Calculated properties

- bare W(110), MoOCl4 adsorbed on a full inhibitor layer of ethanol (bound by EtOH → C2H5O* + ½ H2; 6.7 per nm²), less one molecule per cell,, 1.48 nm² cell, gas at 10 Pa: transition-state theory on rev-vdW-DF2//r²SCAN+rVV10 (remark: not checked against measurements; the inhibitors move aside, over an unknown barrier; the reference layer relaxed to a lower form; with estimated vibrations) common logarithm of the fraction of sites occupied by the intact molecule at equilibrium at 400 °C, disregarding reactions 0.0
- hydroxylated α-quartz SiO2(0001) surface with a geminal silanol density of 9.7 OH/nm², etch step (*O)2Si(OH)2 + HCl(g) → (*O)2SiCl(OH) + H2O(g) (HCl replacing OH), 1.44 nm² cell: ωB97M-V//r²SCAN+rVV10 with a CCSD(T) cluster correction (remark: not checked against measurements) energy of adsorption before the reaction step (negative if bound) -0.18 eV, E_rxn, isolated reactants to isolated products 0.52 eV, reaction energy from the separated reactants to the adsorbed products, before desorption 0.09 eV, desorption energy of the product molecule 0.43 eV
- amorphous In-Ga-Zn oxide (In:Ga:Zn = 4:2:3), O atom (neighbours In at 2.12 Å (which has 6 O), In at 2.14 Å (5 O), In at 2.20 Å (6 O), Zn at 2.26 Å (5 O)), defect-free, quenched sample 4, 1 eV broadening, energy scale calibrated to ZnO's measured peak: r²SCAN with half a core hole (remark: not checked against measurements; a learned potential made the glass) O K-edge XAS peak cross-section (1st of 2 peaks) 1.09 Mb, σ_abs at O K-edge peak 2 of 2 1.00 Mb
- tetragonal (P4mm) PbTiO3(001) sandwiched between VO2-terminated SrVO3(001) electrodes under short-circuit conditions, 17 cation planes thick, ending in PbO, cubic perovskite SrVO3 strained to fit the film, abrupt single-domain model: RPBE on r²SCAN+rVV10 geometries (remark: the same calculation in r2SCAN+rVV10 missed its lab check; carriers spilled into the film in r2SCAN+rVV10, so barriers and fields reflect a pinned band edge, not the interface; includes any change in the interface's bonding) n-type SBH difference between polarization states (away from minus toward the electrode) 1.01 eV
- clean Mo(110), reaction Hthd → C11H19O2* + H* (by C-H scission; Hthd = 2,2,6,6-tetramethyl-3,5-heptanedione (enol)), 1.54 nm² cell: r²SCAN+rVV10 Bader charge of the reacting Mo atom at the transition state 0.28 e, Bader charge of the reacting C atom at the transition state -0.26 e, Bader charge of the reacting H atom at the transition state -0.20 e
- initially clean amorphous InGaZnO4 after adsorption of 1.7 HCl/nm², removal of one surface atom as H2O(g), 1.16 nm² cell: HSE06//r²SCAN+rVV10 (remark: not checked against measurements; a rebuilt layer, which a real surface needn't reach; an upper bound; one patch of a glass that a learned potential made) removal energy at the easiest site found, with any ligands taken from the surface 2.14 eV
- amorphous-phase In2O3, O atom (bonded to 4 In; 3.90 Å from the defect) at an O vacancy holding two H (charge +2; as one H on metal and a hydroxyl; the missing O was bonded to 4 In; nearest metals In at 2.0 Å, In at 2.3 Å, In at 2.4 Å, In at 3.0 Å and In at 3.7 Å): LAK on r²SCAN geometries (remark: such values missed their lab check; a learned potential made the glass) ¹⁷O C_Q 1.42 MHz
- the gas-phase dissociation BCl2(NCO) → BCl2 + NCO: B2GP-PLYP-D3(BJ)//ωB97X-D3(BJ) (remark: not checked against measurements) bond dissociation energy at 0 K 5.76 eV
- MnP-type nickel monosilicide, C(i) migration, path: the lowest for long-range travel along one line: RPBE (remark: a rival form or path lies close; not checked against measurements) ΔVm (> 0 if the migration barrier rises under compression) 2.0 Å3, dE_m/dε for in-plane biaxial strain, (001) plane (ε > 0 in tension) -67 meV/%, strain derivative of the migration barrier for uniaxial stress along [100] (tensile strain positive) -85 meV/%
- the reaction Al(C2H5)2* + TaBr5* → Al(C2H5)2Br* + TaBr4* on Al-terminated Al3Ta(110): harmonic transition-state theory on optB88-vdW//rev-vdW-DF2 (remark: the same calculation in rev-vdW-DF2 missed its lab check on barriers) log10 of the reverse rate constant in s⁻¹ at 300 °C, per site at unit coverages -0.8
- zinc-blende GaAs (space group F-43m), Ti on Ga's site, in its lowest form at each charge: HSE (1−/0) level relative to the valence band maximum 1.15 eV, pressure coefficient of the (0/-1) transition level relative to the valence band maximum 12 meV/GPa, pressure coefficient of EC − ε(0/-1) 105 meV/GPa [experiment: GaAs (F-43m): defect level above the valence band 1.29 eV (for Ti, acceptor (-/0), substitutional on cation site)]
- diamond cubic silicon, H(i)-C(Si) complex, charge 0, C3v symmetry, local vibrational mode: the 2nd highest of 4, a bend or wag of H across its bond to C, 2-fold degenerate: HSE06 at r²SCAN's lattice harmonic vibrational frequency (64-site supercell, single k-point) 952 cm⁻¹
- bare Ir(111), surface Ir atom (bonded to 9 Ir, and to F of the adsorbate; level with the adsorbate-free surface's top heavy atom; one of 2 alike) beside reacted F2 (split into 2 × F (on Ir)), coverage 0.98 per nm²: RPBE ΔSCF on r²SCAN+rVV10 geometries (remark: its lab check passed, but had no case like this; other products may be lower) binding energy Eb of the iridium 4f7/2 level with respect to the Fermi energy after calibration to one experimental line 60.94 eV, Ir 4f7/2 core-level shift with respect to the substrate line 0.13 eV
- gas-phase dissociative ionization e⁻ + Mg(OH)(OtBu) → Mg(OtBu)⁺ (rearranged) + OH + 2 e⁻: r²SCAN-D4//ωB97X-D3(BJ) (remark: not checked against measurements) thermochemical reaction threshold ΔE(0 K) 11.52 eV
- thermal ALD of IrAl on Al/Ir-terminated IrAl(110) from Ir(C2H4)2Cp, then AlCl3, then H2, doses: 10 Pa for 2 s then 100 Pa for 10 s then 100 Pa for 10 s, with 5 s purges: a mean-field microkinetic model on rev-vdW-DF2 (worse than guessing on published processes) (remark: this model missed its lab check; the model has no sink for the precursor's carbon, so any that stays limits growth; self-limited growth, off the film's composition, with solid C favoured) net growth per cycle of aluminum at a deposition temperature of 400 °C 0.79 atoms/nm², net growth per cycle of iridium at a deposition temperature of 400 °C 2.4 atoms/nm²
- MoF6 on the TiN(111) surface passivated by a complete layer of NH where the next N layer would be, coverage 1.08 per nm², intact: r²SCAN+rVV10 (remark: an idealized termination) minimum H-bond length, surface N-H···F (H···acceptor distance) 2.13 Å, largest change in Mo-F bond length on adsorption 0.117 Å
- Si(CH3)3(N(C(CH3)(NCH3))(CH3)) in the adsorbed state on the (111) face of Cu: rev-vdW-DF2 d(N_ads–Cu_surf), shortest 2.13 Å, largest C-N bond length inside the adsorbate 1.47 Å, C–C bond length in the adsorbate 1.51 Å, intra-adsorbate N–Si bond length 1.81 Å, largest Si-C bond length inside the adsorbate 1.88 Å
- an isolated pair of neutral La and Au atoms, lowest electronic state found, spin-unrestricted: scalar-relativistic r²SCAN ⟨S^2⟩ at 0.9 Å separation 2.03, ⟨S^2⟩ at 1 Å separation 2.01, ⟨S^2⟩ at 1.1 Å separation 2.02, ⟨S^2⟩ at 1.2 Å separation 2.03, ⟨S^2⟩ at 1.3 Å separation 2.02, ⟨S^2⟩ at 1.4 Å separation 2.02
- substitutional Sn at the Co site 0.7 Å below the Si-terminated CoSi2(111) surface, Sn relaxes off the site: RPBE on rescaled rev-vdW-DF2 geometries (remark: the same calculation in rev-vdW-DF2 missed its lab check on pure metals; the thin clean slab is slightly more stable with its upper planes slid; reference state: metastable, as a structure with a displaced host atom lies lower) ΔE_seg (this site minus the equivalent site at 3.8 Å depth) -2.52 eV
- electron-attachment-induced cleavage of vapor-phase InH2(PH3) into neutral InH(PH3) and the atomic hydrogen anion: PBE0-D3(BJ)//ωB97X-D3(BJ) (remark: not checked against measurements) thermochemical reaction threshold ΔE(0 K) 0.97 eV
- polar orthorhombic (Pca21) Hf0.5Zr0.5O2 with Ga on 12.5% of the cation sites and Nb on 12.5% of the cation sites, stress-free, one quasi-random Hf12Zr12Ga4Nb4O64 cell, uniform polarization reversal through the tetragonal structure: r²SCAN+rVV10 (remark: the tetragonal structure is distorted) transition-state volume per cation 33.24 Å3, computed energy band gap (at the transition state) 3.52 eV
- gas-phase reaction C6H5NH2 + Si(NH2)4 → NH3 + Si(NH2)3(NHC6H5), second reactant: a molecular model of an amino group; surface modeled: silicon nitride: ωB97X-D3(BJ) S(TS) − S(separated reactants) at 298 K and 1 bar on the singlet spin surface -174.9 J/(mol K), zero-point energy of the singlet transition state relative to the separated reactants -2.1 kJ mol⁻¹
- gaseous F2, 10 Pa in 100 Pa of N2: unimolecular rate theory on r²SCAN-D4//PBE0-D3(BJ) (remark: the same calculation in ωB97M-V missed its lab check on main-group rates) lg(k_upper / s⁻¹) at 100 °C, one-step unimolecular decomposition, sum over channels -14.1, lg(k_upper / s⁻¹) at 200 °C, one-step unimolecular decomposition, sum over channels -9.7, lg(k_upper / s⁻¹) at 300 °C, one-step unimolecular decomposition, sum over channels -6.8, lg(k_upper / s⁻¹) at 400 °C, one-step unimolecular decomposition, sum over channels -4.8, temperature giving an upper bound of 0.01 s⁻¹ on the total first-order rate constant for one-step unimolecular decomposition 620 °C
- gas-phase dissociative ionization e⁻ + AlMe2(OtBu) → AlMe(OtBu) + CH3⁺ + 2 e⁻: r²SCAN-D4//ωB97X-D3(BJ) (remark: not checked against measurements) thermochemical reaction threshold ΔE(0 K) 13.38 eV